First-principles data

AgCu₅ (space group Cmmm), (010) slab, 5.5 Å film / HSE (remark: doubtful: it includes the strain energy of another functional's geometry) / surface formation energy: 1.44 J/m²